Computed values

Q: What does r²SCAN+rVV10 on r²SCAN geometries give for one impact of a neutral 50 eV Ar atom on reconstructed amorphous SiO2 with F (incident along the normal, aimed at a point 0.1 Å from the highest Si atom, on a line that passes 0.89 Å from F 0.8 Å above the top and 0.10 Å from Si 0.4 Å below the top, slab at 0 K, at the moment of the greatest force on the projectile) (remark: not checked against measurements; one trajectory, not a mean; a learned potential made the glass)?
A: The potential energy referenced to the undisturbed surface and a distant projectile is 15.58 eV.

Q: What does DFT-r2SCAN give for one impact of a neutral 25 eV Ar atom on free monolayer of h-BN (incident along the normal, aimed at a point 0.1 Å from the middle of the widest gap between the top atoms, on a line that passes 1.35 Å from N at the top and 1.38 Å from B at the top, slab at 0 K, at the moment of the greatest force on the projectile) (remark: not checked against measurements; one trajectory, not a mean)?
A: The potential energy referenced to the undisturbed surface and a distant projectile is 13.08 eV.

Task: estimate the DFT-r2SCAN result for one impact of a neutral 25 eV Ar atom on (0001) surface of β-Si3N4 bearing 6.0 OH and 6.0 NH per nm² (incident along the normal, on a line that passes 1.51 Å from H 1.1 Å above the top and 0.44 Å from H 0.5 Å above the top, slab at 0 K, at the moment of the greatest force on the projectile) (remark: not checked against measurements; one trajectory, not a mean).
Answer: potential energy referenced to the undisturbed surface and a distant projectile 9.90 eV

Task: estimate the DFT-r2SCAN result for one impact of a neutral 25 eV Ar atom on Si(100)-(2×1), with one OH and one H on each dimer, and every OH on the same side of the row (incident along the normal, aimed at a point 0.1 Å from the highest Si atom, on a line that passes 0.97 Å from H 2.0 Å above the top and 0.73 Å from O 1.5 Å above the top, slab at 0 K, at the moment of the greatest force on the projectile) (remark: not checked against measurements; one trajectory, not a mean).
Answer: potential energy referenced to the undisturbed surface and a distant projectile 7.13 eV

Q: What does DFT-r2SCAN give for one impact of a neutral 15 eV Ar atom on (2×1) O overlayer of 0.5 ML coverage on Mo(110), O in threefold hollows (incident along the normal, aimed at a point 0.1 Å from the middle of the widest gap between the top atoms, on a line that passes 1.57 Å from Mo 0.1 Å below the top and 1.60 Å from Mo 0.1 Å below the top, slab at 0 K, at the moment of the greatest force on the projectile) (remark: not checked against measurements; one trajectory, not a mean)?
A: The potential energy referenced to the undisturbed surface and a distant projectile is 10.41 eV.